Task: estimate the GGA-PBE result for ScZr3 (space group Pm-3m).
Answer: density ρ 5.69 g/cm3, energy relative to competing phases 55 meV per atom, E_coh 5.65 eV/atom and DOS(EF) 1.55 per eV per atom

Q: What does r2SCAN+rVV10 give for SrZr2TeS3 (space group I4/mmm)?
A: The total magnetic moment per atom is 0.00 μB/atom.

Q: What does VASP (PBEsol) give for GaSb:Be (N_Be = 10^16.5 cm⁻³, T_growth = 700 °C, anion share = 0.5)?
A: The common logarithm of the number of holes per cubic centimeter is 19.55, the log₁₀ solid solubility (cm⁻³) is 20.40 and the μ − μ_sat is -0.996 eV.

Q: What does r²SCAN give for strontium hydroxide bromide (Sr(OH)Br) (space group C2/m)?
A: The total magnetic moment per atom is 0.00 μB/atom.

Q: What does r²SCAN give for calcium hydride fluoride (CaHF) (space group P42/mmc)?
A: The ΔEf is -2.44 eV/atom.

Task: estimate the DFT code (LDA, charged gate) result for Br–Si6–H stretched by 1.5% and charged with 24×10¹² holes per cm².
Answer: energy-gap Stark shift -8 meV, applied gate bias -2.57 V and capacitive equivalent thickness 1.37 nm

Q: What does r²SCAN give for sodium hexafluorogallate (Na3GaF6) (space group R3)?
A: The density ρ is 3.35 g/cm3, the energy relative to competing phases is 12 meV per atom and the E_coh is 4.15 eV/atom.

Q: What does VASP (PBE+U) give for Ag(100)|NiO|NiO|NiO at +0.6% strain?
A: The work function Φ is 3.54 eV, the ordering energy is 59.1 meV and the ideal work of separation is 0.469 J m⁻².